Relaxed structures from a DFT study of these cases:
- an O vacancy with added 2 H near the interface of SiO2 on the polar faces of GaN
- an O vacancy near the interface of SiO2 on the polar faces of GaN

They can include metastable forms and reference structures, such as a clean host or a free molecule. Learned potentials proposed many of the starting structures, and made any amorphous part.

A periodic cell (Ga79H8N75O72Si33, charge +1, net moment 1 μB), relaxed in r2SCAN:
267
Lattice="11.4786 0 0 -0.4415 11.4701 0 0.483 -0.349 25.1699" pbc="T T T"
N 2.314 8.866 0.437
N 8.471 7.22 0.516
N 4.611 11.135 0.601
N 9.398 4.199 0.701
N 6.266 4.899 0.746
N 3.24 5.752 0.715
N 0.132 6.496 0.72
N 5.425 8.035 0.685
N 1.027 3.485 0.849
N 10.723 9.581 0.828
N 7.737 10.377 0.846
N 1.902 0.477 0.853
N 10.331 1.204 0.907
N 7.216 1.943 0.898
N 4.13 2.741 0.968
Ga 4.087 9.37 1.212
Ga 3.735 0.901 1.345
Ga 8.032 5.448 1.267
Ga 1.896 7.079 1.261
Ga 10.269 7.753 1.252
Ga 7.213 8.57 1.325
Ga 1.042 10.107 1.321
Ga 6.773 0.133 1.386
Ga 8.996 2.448 1.437
Ga 2.781 4.013 1.432
Ga 11.139 4.754 1.363
Ga 5.016 6.223 1.365
Ga 0.58 1.722 1.501
Ga 5.901 3.204 1.525
Ga 9.471 10.907 1.496
N 1.92 7.064 3.245
N 10.273 7.794 3.246
N 4.113 9.335 3.218
N 3.701 0.905 3.331
N 11.169 4.738 3.324
N 8.085 5.509 3.259
N 5.012 6.273 3.309
N 7.214 8.554 3.282
N 1.041 10.087 3.285
N 6.777 0.138 3.353
N 0.605 1.694 3.423
N 8.977 2.451 3.392
N 5.897 3.205 3.441
N 2.79 3.993 3.368
N 9.441 10.863 3.421
Ga 3.24 5.788 3.934
Ga 0.143 6.539 3.895
Ga 8.531 7.274 3.931
Ga 5.436 8.067 3.912
Ga 2.371 8.832 3.922
Ga 10.763 9.557 3.947
Ga 1.935 0.394 3.962
Ga 10.313 1.185 4.026
Ga 7.221 1.917 4.014
Ga 4.11 2.694 3.991
Ga 1.024 3.49 3.995
Ga 9.399 4.251 3.965
Ga 6.342 5.013 3.974
Ga 7.662 10.332 3.972
Ga 4.567 11.096 3.954
N 1.924 0.396 5.921
N 4.117 2.704 5.945
N 1.03 3.475 5.931
N 9.402 4.247 5.924
N 6.34 5.013 5.927
N 3.261 5.78 5.883
N 0.156 6.538 5.871
N 8.537 7.282 5.902
N 5.457 8.063 5.891
N 2.379 8.841 5.89
N 10.773 9.574 5.909
N 7.673 10.335 5.94
N 4.577 11.101 5.926
N 10.321 1.173 5.977
N 7.219 1.928 5.961
Ga 3.682 0.907 6.544
Ga 5.895 3.228 6.545
Ga 2.792 4.008 6.533
Ga 11.179 4.748 6.519
Ga 1.936 7.049 6.49
Ga 10.302 7.802 6.527
Ga 6.787 0.14 6.558
Ga 0.624 1.685 6.57
Ga 8.989 2.454 6.561
Ga 8.089 5.514 6.589
Ga 5.017 6.282 6.552
Ga 7.221 8.552 6.554
Ga 4.142 9.32 6.557
Ga 1.046 10.094 6.564
Ga 9.452 10.842 6.56
N 1.964 7.052 8.424
N 6.801 0.146 8.532
N 3.681 0.912 8.502
N 0.646 1.686 8.532
N 8.993 2.441 8.509
N 5.897 3.234 8.502
N 2.783 4.024 8.471
N 11.176 4.736 8.463
N 5.034 6.277 8.521
N 10.297 7.809 8.49
N 7.237 8.555 8.532
N 4.162 9.317 8.545
N 1.049 10.101 8.548
N 9.475 10.836 8.536
N 8.079 5.506 8.567
Ga 4.097 2.738 9.048
Ga 0.196 6.533 8.993
Ga 10.349 1.183 9.112
Ga 7.218 1.961 9.114
Ga 1.037 3.494 9.145
Ga 9.426 4.223 9.138
Ga 2.363 8.8 9.123
Ga 7.705 10.336 9.13
Ga 4.574 11.135 9.093
Ga 1.939 0.41 9.224
Ga 6.304 4.993 9.227
Ga 3.258 5.784 9.154
Ga 8.556 7.283 9.189
Ga 5.497 8.024 9.18
Ga 10.788 9.547 9.192
N 4.051 2.762 10.944
N 0.255 6.557 10.864
N 10.365 1.173 11.045
N 7.191 1.957 11.081
N 1.003 3.537 11.109
N 9.415 4.192 11.094
N 3.282 5.798 11.078
N 2.402 8.805 11.084
N 7.748 10.351 11.112
N 4.585 11.144 11.103
N 8.55 7.271 11.183
N 5.52 8.045 11.214
N 1.984 0.407 11.252
N 6.257 4.963 11.253
N 10.817 9.5 11.264
Ga 4.158 9.327 11.433
Ga 6.838 0.154 11.574
Ga 11.172 4.863 11.591
Ga 9.536 10.877 11.619
Ga 3.767 1.042 11.685
Ga 8.996 2.404 11.695
Ga 5.775 3.127 11.699
Ga 10.388 7.604 11.683
Ga 2.782 4.039 11.759
Ga 8.061 5.441 11.76
Ga 1.933 7.004 11.774
Ga 7.288 8.588 11.85
Ga 0.616 1.756 11.871
Ga 1.14 10.055 11.884
Ga 4.945 6.271 11.963
O 10.662 6.033 13.065
O 4.976 1.983 13.218
H 2.847 3.964 13.283
H 1.723 6.913 13.282
O 6.656 -0.175 13.44
H 10.457 -0.1 13.408
O 8.806 1.819 13.432
O 8.192 5.308 13.555
O 7.349 8.962 13.661
O 1.352 9.742 13.66
H 6.185 0.584 13.835
O 4.779 6.418 13.79
Si 9.623 5.549 14.234
Si 9.627 0.826 14.363
Si 6.997 10.242 14.537
Si 4.929 2.444 14.808
O 6.031 3.642 14.874
O 10.118 4.17 14.904
O 3.111 8.089 14.933
Si 2.28 9.479 14.94
O 3.408 10.675 14.96
O 8.277 11.123 15.018
Si 3.896 6.677 15.121
O 3.482 2.886 15.332
O 2.797 5.466 15.306
O 9.639 6.775 15.295
O 10.569 1.595 15.409
O 5.436 1.142 15.65
O 0.962 3.455 15.669
O 5.887 10.138 15.693
Si 10.877 3.142 15.89
Si 2.461 4.009 15.928
O 7.357 5.83 16.027
Si 4.579 11.066 16.009
Si 6.755 4.312 16.17
O 1.44 9.563 16.3
Si 8.512 6.925 16.434
O 4.751 6.774 16.539
O 8.157 8.514 16.601
O 7.869 3.262 16.679
O 10.426 9.909 16.883
O 5.596 4.431 17.297
O 10.316 3.272 17.419
O 2.6 4.093 17.511
Si 0.425 9.614 17.531
Si 8.949 9.636 17.502
O 4.109 10.856 17.517
O 7.985 10.922 17.699
Si 5.235 5.921 17.861
O 9.091 6.489 17.875
Si 8.79 3.165 18.024
O 0.455 8.191 18.319
O 0.869 10.821 18.534
O 6.576 6.41 18.682
O 8.531 1.787 18.807
Si 2.698 4.859 18.918
O 4.028 5.795 18.918
Si 7.936 0.298 19.011
O 8.348 4.347 19.048
O 9.29 9.166 19.015
Si 4.797 -0.148 19.061
O 6.344 0.293 19.147
Si 8.113 5.957 19.062
O 1.412 5.811 19.151
O 3.919 1.188 19.303
Si 0.951 7.3 19.587
O 2.814 3.663 19.977
O 3.964 10.061 20.014
Si 1.136 -0.146 20.08
O 2.243 8.029 20.226
O 1.588 1.388 20.338
Si 3.057 2.113 20.332
O 8.078 11.057 20.349
Si 9.366 10.083 20.365
O 8.578 6.586 20.463
O 10.626 11.088 20.46
O 11.205 7.123 20.649
Si 2.82 9.361 20.945
O 1.606 10.425 21.058
Si 9.745 7.345 21.303
O 9.437 8.93 21.475
O 3.924 2.21 21.689
O 5.354 0.059 22.316
O 3.234 8.926 22.456
Si 4.831 1.492 22.805
O 9.658 6.747 22.826
O 5.733 8.974 23.397
O 4.939 4.489 23.497
O 11.078 4.596 23.535
O 1.124 7.655 23.514
O 9.793 2.233 23.617
O 6.052 2.251 23.564
O 8.379 4.421 23.633
O 2.343 5.051 23.558
O 1.137 1.196 23.728
O 6.981 6.571 23.655
O 7.803 -0.239 23.795
O 4.284 6.926 23.801
O 8.328 8.642 23.84
Si 2.296 8.704 23.784
Ga 5.614 10.717 23.764
O 9.927 10.658 23.819
Ga 0.776 5.902 23.927
Si 8.534 7.056 23.949
O 1.657 10.207 23.876
O 3.717 1.035 23.96
Si 9.808 3.773 24.044
Ga 6.619 4.016 23.963
Ga 10.872 0.899 24.102
Si 3.793 5.394 24.086
Si 5.745 7.575 24.082
Si 8.46 10.179 24.243
Si 2.325 0.285 24.263
H 7.672 1.561 25.041
H 1.518 3.082 24.995
H 11.152 9.353 24.981
H 4.699 2.416 25.123

A periodic cell (Ga79H8N75O72Si33), relaxed in r2SCAN:
267
Lattice="11.4786 0 0 -0.4415 11.4701 0 0.483 -0.349 25.1699" pbc="T T T"
N 2.315 8.864 0.43
N 8.472 7.219 0.511
N 4.611 11.133 0.596
N 9.398 4.197 0.691
N 6.267 4.897 0.738
N 3.24 5.749 0.708
N 0.132 6.494 0.713
N 5.426 8.033 0.68
N 1.903 0.476 0.844
N 1.028 3.483 0.841
N 10.724 9.579 0.82
N 7.736 10.376 0.839
N 10.332 1.203 0.899
N 7.216 1.941 0.89
N 4.131 2.738 0.96
Ga 4.087 9.367 1.214
Ga 3.735 0.899 1.347
Ga 8.033 5.446 1.267
Ga 1.896 7.076 1.261
Ga 10.27 7.751 1.253
Ga 7.214 8.569 1.326
Ga 1.043 10.105 1.32
Ga 6.774 0.132 1.387
Ga 8.996 2.446 1.435
Ga 2.782 4.01 1.43
Ga 11.139 4.752 1.361
Ga 5.016 6.22 1.364
Ga 0.58 1.72 1.498
Ga 5.901 3.201 1.522
Ga 9.471 10.905 1.493
N 1.921 7.06 3.238
N 10.273 7.79 3.239
N 4.113 9.332 3.211
N 6.777 0.135 3.346
N 3.701 0.902 3.324
N 11.169 4.734 3.315
N 8.085 5.506 3.252
N 5.013 6.269 3.303
N 7.214 8.551 3.277
N 1.042 10.084 3.277
N 0.606 1.691 3.413
N 8.978 2.449 3.383
N 5.898 3.202 3.433
N 2.791 3.99 3.36
N 9.441 10.86 3.413
Ga 3.24 5.784 3.937
Ga 0.143 6.535 3.897
Ga 8.531 7.27 3.933
Ga 5.437 8.063 3.914
Ga 2.37 8.829 3.924
Ga 10.763 9.554 3.948
Ga 1.934 0.391 3.964
Ga 10.314 1.182 4.027
Ga 7.222 1.914 4.015
Ga 4.111 2.691 3.993
Ga 1.024 3.486 3.996
Ga 9.4 4.248 3.967
Ga 6.342 5.009 3.976
Ga 7.663 10.329 3.975
Ga 4.567 11.093 3.957
N 1.923 0.392 5.913
N 4.118 2.698 5.937
N 1.031 3.47 5.923
N 9.402 4.243 5.916
N 6.341 5.008 5.922
N 3.261 5.775 5.878
N 0.156 6.533 5.865
N 8.537 7.277 5.896
N 5.458 8.058 5.885
N 2.379 8.837 5.883
N 10.772 9.568 5.9
N 7.673 10.331 5.933
N 4.577 11.097 5.92
N 10.322 1.169 5.966
N 7.22 1.924 5.954
Ga 3.678 0.903 6.55
Ga 2.791 4.001 6.539
Ga 11.181 4.741 6.527
Ga 1.935 7.044 6.493
Ga 10.303 7.798 6.532
Ga 6.788 0.137 6.562
Ga 0.623 1.682 6.582
Ga 8.992 2.45 6.567
Ga 5.895 3.222 6.551
Ga 8.091 5.508 6.596
Ga 5.017 6.276 6.556
Ga 7.222 8.548 6.558
Ga 4.141 9.315 6.559
Ga 1.045 10.091 6.57
Ga 9.454 10.839 6.564
N 1.963 7.046 8.42
N 6.802 0.142 8.525
N 3.678 0.907 8.495
N 0.645 1.682 8.523
N 8.997 2.439 8.502
N 5.898 3.228 8.5
N 2.786 4.015 8.465
N 11.177 4.728 8.459
N 5.036 6.271 8.517
N 10.296 7.801 8.487
N 7.237 8.549 8.526
N 4.161 9.311 8.539
N 1.046 10.093 8.537
N 9.477 10.829 8.522
N 8.078 5.501 8.566
Ga 0.195 6.522 9.001
Ga 10.357 1.179 9.143
Ga 7.226 1.959 9.12
Ga 4.096 2.729 9.053
Ga 9.432 4.216 9.147
Ga 2.358 8.797 9.126
Ga 7.711 10.333 9.13
Ga 4.571 11.133 9.092
Ga 1.038 3.48 9.182
Ga 6.304 4.986 9.235
Ga 3.257 5.774 9.154
Ga 8.555 7.278 9.194
Ga 5.496 8.019 9.184
Ga 10.787 9.544 9.198
Ga 1.926 0.409 9.255
N 4.055 2.749 10.947
N 0.25 6.558 10.868
N 10.346 1.167 11.039
N 7.193 1.958 11.077
N 1.016 3.548 11.109
N 9.416 4.193 11.096
N 3.291 5.798 11.069
N 2.403 8.791 11.081
N 7.745 10.337 11.101
N 4.593 11.137 11.093
N 1.984 0.378 11.231
N 8.546 7.265 11.185
N 5.519 8.039 11.213
N 6.258 4.954 11.258
N 10.812 9.496 11.256
Ga 4.155 9.324 11.426
Ga 6.846 0.151 11.553
Ga 11.188 4.847 11.6
Ga 9.538 10.891 11.616
Ga 3.73 1.02 11.65
Ga 9.018 2.389 11.695
Ga 5.773 3.111 11.707
Ga 10.387 7.606 11.679
Ga 2.772 4.029 11.755
Ga 8.065 5.431 11.764
Ga 1.935 6.995 11.768
Ga 7.287 8.589 11.848
Ga 1.14 10.066 11.873
Ga 4.943 6.264 11.961
Ga 0.609 1.794 12.218
O 10.667 6.028 13.073
O 5.014 1.996 13.234
H 2.934 4.018 13.274
H 1.743 6.893 13.278
O 6.651 -0.154 13.424
H 10.413 -0.124 13.396
O 8.79 1.845 13.446
O 8.191 5.32 13.564
O 1.356 9.711 13.65
O 7.342 8.985 13.659
H 6.176 0.626 13.776
O 4.777 6.423 13.794
Si 9.625 5.556 14.238
Si 9.639 0.85 14.351
Si 6.997 10.277 14.522
Si 4.93 2.457 14.813
O 6.022 3.662 14.904
O 10.104 4.192 14.949
Si 2.279 9.479 14.932
O 3.116 8.093 14.956
O 3.403 10.68 14.961
O 8.272 11.15 15.019
Si 3.893 6.677 15.123
O 3.477 2.895 15.33
O 2.787 5.474 15.316
O 9.633 6.792 15.296
O 10.52 1.602 15.469
O 5.419 1.16 15.676
O 0.95 3.465 15.714
O 5.89 10.159 15.684
Si 10.863 3.146 15.912
Si 2.455 4.012 15.929
O 7.355 5.837 16.047
Si 4.578 11.077 16.001
Si 6.756 4.319 16.193
O 1.436 9.571 16.295
Si 8.513 6.932 16.439
O 4.748 6.767 16.547
O 8.151 8.519 16.617
O 7.867 3.267 16.703
O 10.422 9.917 16.885
O 5.609 4.436 17.335
O 10.316 3.29 17.453
O 2.629 4.098 17.513
Si 0.423 9.62 17.523
Si 8.944 9.648 17.502
O 4.117 10.848 17.515
O 7.983 10.934 17.71
Si 5.236 5.929 17.873
O 9.092 6.495 17.882
Si 8.79 3.175 18.044
O 0.454 8.197 18.317
O 0.867 10.823 18.534
O 6.574 6.43 18.697
O 8.524 1.799 18.834
Si 2.705 4.864 18.916
O 4.031 5.806 18.938
Si 7.933 0.307 19.021
O 9.289 9.177 19.017
Si 4.796 -0.147 19.052
O 8.34 4.358 19.068
O 1.414 5.814 19.144
Si 8.11 5.968 19.067
O 6.341 0.297 19.16
O 3.916 1.19 19.291
Si 0.951 7.303 19.579
O 2.81 3.667 19.979
O 3.959 10.067 20.013
Si 1.136 -0.143 20.077
O 2.242 8.031 20.222
O 1.592 1.39 20.339
Si 3.06 2.116 20.323
Si 9.367 10.092 20.366
O 8.076 11.061 20.359
O 8.577 6.601 20.469
O 10.624 11.101 20.46
O 11.207 7.123 20.645
Si 2.817 9.363 20.941
O 1.6 10.424 21.058
Si 9.75 7.352 21.302
O 9.451 8.938 21.476
O 3.935 2.208 21.676
O 5.353 0.053 22.317
O 3.234 8.924 22.45
Si 4.834 1.489 22.798
O 9.663 6.752 22.826
O 5.733 8.972 23.392
O 4.939 4.486 23.491
O 11.077 4.597 23.525
O 1.125 7.654 23.507
O 6.055 2.25 23.554
O 9.799 2.233 23.604
O 8.379 4.415 23.621
O 2.344 5.052 23.55
O 6.984 6.571 23.65
O 1.137 1.192 23.718
O 7.802 -0.241 23.787
O 4.287 6.923 23.794
O 8.327 8.643 23.832
Si 2.297 8.703 23.781
Ga 5.612 10.714 23.767
O 9.925 10.659 23.81
O 3.713 1.04 23.949
Ga 0.776 5.901 23.925
Si 8.537 7.058 23.947
O 1.659 10.207 23.868
Si 9.809 3.773 24.037
Ga 6.619 4.014 23.961
Ga 10.873 0.899 24.099
Si 3.794 5.393 24.082
Si 5.747 7.573 24.08
Si 8.46 10.18 24.239
Si 2.326 0.285 24.257
H 7.673 1.557 25.033
H 1.519 3.081 24.987
H 11.153 9.35 24.973
H 4.697 2.412 25.115

A periodic cell (Ga79H8N75O72Si33), relaxed in r2SCAN:
267
Lattice="11.4786 0 0 -0.4415 11.4701 0 0.483 -0.349 25.1699" pbc="T T T"
N 2.317 8.871 0.434
N 8.474 7.224 0.516
N 4.613 11.141 0.605
N 9.399 4.204 0.702
N 6.267 4.904 0.744
N 3.24 5.757 0.719
N 0.133 6.502 0.724
N 5.428 8.039 0.689
N 1.907 0.485 0.849
N 10.727 9.588 0.828
N 7.74 10.381 0.846
N 10.333 1.209 0.907
N 7.218 1.948 0.896
N 1.028 3.492 0.851
N 4.133 2.746 0.966
Ga 4.089 9.374 1.218
Ga 8.033 5.453 1.273
Ga 1.897 7.086 1.267
Ga 10.271 7.76 1.26
Ga 7.217 8.574 1.331
Ga 1.047 10.113 1.322
Ga 6.777 0.138 1.392
Ga 3.738 0.907 1.353
Ga 8.998 2.453 1.442
Ga 2.783 4.019 1.438
Ga 11.14 4.76 1.369
Ga 5.018 6.227 1.371
Ga 0.582 1.727 1.504
Ga 5.903 3.209 1.527
Ga 9.473 10.912 1.501
N 1.922 7.073 3.247
N 10.274 7.803 3.249
N 4.116 9.342 3.218
N 3.703 0.914 3.331
N 11.169 4.746 3.327
N 8.087 5.517 3.261
N 5.015 6.28 3.311
N 7.217 8.561 3.284
N 1.044 10.095 3.283
N 6.781 0.145 3.352
N 0.607 1.702 3.422
N 8.98 2.459 3.392
N 5.9 3.213 3.439
N 2.792 4.001 3.37
N 9.443 10.87 3.422
Ga 3.242 5.798 3.942
Ga 0.145 6.548 3.904
Ga 8.533 7.283 3.942
Ga 5.44 8.075 3.921
Ga 2.373 8.842 3.93
Ga 1.936 0.402 3.969
Ga 10.315 1.193 4.035
Ga 7.224 1.925 4.021
Ga 4.114 2.703 3.998
Ga 1.025 3.497 4.001
Ga 9.4 4.258 3.975
Ga 6.343 5.021 3.983
Ga 10.766 9.567 3.958
Ga 7.665 10.339 3.982
Ga 4.571 11.103 3.96
N 1.925 0.405 5.921
N 4.12 2.715 5.944
N 1.031 3.484 5.932
N 9.402 4.255 5.928
N 6.342 5.024 5.93
N 3.264 5.793 5.886
N 0.158 6.55 5.875
N 8.539 7.294 5.907
N 5.462 8.074 5.893
N 2.382 8.854 5.891
N 10.776 9.586 5.914
N 7.677 10.344 5.941
N 4.581 11.111 5.923
N 10.322 1.183 5.979
N 7.222 1.937 5.959
Ga 3.685 0.917 6.55
Ga 2.794 4.02 6.537
Ga 11.18 4.759 6.528
Ga 1.939 7.063 6.502
Ga 10.303 7.816 6.541
Ga 6.791 0.15 6.57
Ga 0.626 1.694 6.582
Ga 8.988 2.461 6.577
Ga 5.9 3.236 6.558
Ga 8.091 5.525 6.603
Ga 5.021 6.295 6.566
Ga 7.223 8.566 6.573
Ga 4.146 9.332 6.569
Ga 1.05 10.106 6.581
Ga 9.452 10.852 6.577
N 1.967 7.07 8.431
N 6.806 0.156 8.524
N 3.683 0.926 8.493
N 0.649 1.696 8.534
N 8.991 2.447 8.52
N 5.903 3.243 8.506
N 2.783 4.04 8.466
N 11.176 4.751 8.464
N 5.039 6.293 8.528
N 10.298 7.825 8.496
N 7.239 8.571 8.542
N 4.168 9.331 8.542
N 9.476 10.849 8.54
N 8.08 5.519 8.572
N 1.055 10.114 8.558
Ga 4.098 2.75 9.047
Ga 0.197 6.55 9.003
Ga 10.353 1.191 9.132
Ga 7.213 1.957 9.147
Ga 1.038 3.506 9.148
Ga 9.426 4.231 9.147
Ga 2.377 8.819 9.143
Ga 4.581 11.154 9.11
Ga 1.952 0.426 9.243
Ga 6.305 5.002 9.243
Ga 3.261 5.798 9.16
Ga 8.554 7.299 9.207
Ga 5.499 8.044 9.206
Ga 10.788 9.566 9.212
Ga 7.702 10.357 9.169
N 4.044 2.785 10.929
N 0.257 6.572 10.872
N 10.381 1.189 11.057
N 7.183 1.958 11.101
N 0.998 3.541 11.095
N 9.417 4.201 11.094
N 3.282 5.813 11.078
N 2.423 8.826 11.099
N 7.754 10.374 11.123
N 4.577 11.176 11.075
N 8.553 7.28 11.192
N 5.524 8.067 11.232
N 1.989 0.432 11.254
N 6.257 4.974 11.261
N 10.821 9.517 11.267
Ga 4.182 9.374 11.475
Ga 11.176 4.871 11.59
Ga 6.816 0.167 11.721
Ga 3.787 1.066 11.716
Ga 8.989 2.409 11.698
Ga 5.765 3.13 11.716
Ga 10.388 7.62 11.69
Ga 9.53 10.895 11.66
Ga 2.778 4.048 11.751
Ga 8.063 5.451 11.768
Ga 1.941 7.025 11.779
Ga 0.624 1.766 11.85
Ga 7.3 8.617 11.895
Ga 1.147 10.073 11.887
Ga 4.946 6.289 11.967
O 10.672 6.018 13.075
O 4.899 2.001 13.181
H 2.793 3.968 13.276
H 1.722 6.913 13.283
H 10.388 -0.123 13.407
H 0.583 1.81 13.392
O 8.808 1.846 13.435
O 6.086 11.139 13.414
O 8.207 5.272 13.557
O 7.431 8.884 13.707
O 1.329 9.713 13.659
O 4.75 6.398 13.794
Si 9.635 5.519 14.239
Si 9.548 0.813 14.386
Si 6.915 10.231 14.448
Si 4.938 2.365 14.787
O 6.036 3.58 14.858
O 10.135 4.144 14.915
Si 2.265 9.458 14.938
O 3.392 10.64 14.944
O 3.069 8.049 14.959
O 8.201 11.111 15.003
Si 3.864 6.643 15.126
O 3.489 2.855 15.308
O 2.769 5.426 15.308
O 9.637 6.735 15.311
O 10.498 1.556 15.453
O 5.403 1.117 15.7
O 0.956 3.382 15.695
O 5.881 10.055 15.692
Si 10.863 3.098 15.905
Si 2.461 3.952 15.914
O 7.342 5.782 16.022
Si 4.6 11.02 15.963
Si 6.743 4.259 16.153
O 1.414 9.554 16.294
Si 8.496 6.873 16.436
O 4.726 6.726 16.543
O 8.135 8.449 16.634
O 7.865 3.227 16.685
O 10.396 9.871 16.869
O 5.586 4.383 17.286
O 10.307 3.249 17.439
O 2.606 4.046 17.501
Si 0.396 9.588 17.517
Si 8.919 9.596 17.49
O 4.108 10.797 17.483
O 7.958 10.88 17.698
Si 5.224 5.869 17.852
O 9.079 6.418 17.874
Si 8.779 3.127 18.031
O 0.444 8.165 18.311
O 0.825 10.794 18.531
O 6.562 6.356 18.686
O 8.518 1.744 18.809
Si 2.685 4.817 18.901
O 4.023 5.742 18.922
Si 4.772 -0.184 19.011
Si 7.907 0.26 19
O 9.284 9.141 19.009
O 6.316 0.267 19.145
O 8.329 4.295 19.072
O 1.401 5.777 19.128
Si 8.099 5.905 19.063
O 3.889 1.154 19.26
Si 0.941 7.266 19.569
O 2.775 3.623 19.968
O 3.929 10.046 19.998
Si 1.107 -0.183 20.078
O 2.238 7.982 20.216
Si 3.048 2.074 20.307
O 8.045 11.017 20.344
O 1.584 1.341 20.354
Si 9.344 10.059 20.354
O 8.568 6.55 20.461
O 10.594 11.076 20.466
O 11.197 7.091 20.639
Si 2.799 9.327 20.925
O 1.56 10.361 21.048
Si 9.736 7.319 21.288
O 9.426 8.903 21.465
O 3.942 2.184 21.649
O 5.347 0.043 22.328
O 3.225 8.902 22.439
Si 4.835 1.488 22.788
O 9.654 6.739 22.823
O 5.731 8.976 23.404
O 6.06 2.251 23.539
O 4.932 4.48 23.507
O 11.079 4.6 23.539
O 1.112 7.667 23.524
O 9.797 2.237 23.618
O 8.378 4.417 23.633
O 2.341 5.064 23.562
O 1.137 1.199 23.728
O 6.984 6.574 23.658
O 7.806 -0.238 23.796
O 4.291 6.924 23.803
O 8.332 8.645 23.839
Si 2.297 8.709 23.777
Ga 5.616 10.719 23.775
O 9.93 10.66 23.817
O 3.713 1.064 23.95
Ga 0.772 5.912 23.932
Si 8.538 7.059 23.948
O 1.68 10.22 23.866
Si 9.809 3.777 24.047
Ga 6.617 4.012 23.962
Ga 10.874 0.901 24.103
Si 3.792 5.397 24.093
Si 5.749 7.577 24.088
Si 8.463 10.182 24.244
Si 2.333 0.297 24.26
H 7.678 1.564 25.04
H 1.519 3.091 24.997
H 11.154 9.357 24.981
H 4.691 2.419 25.12
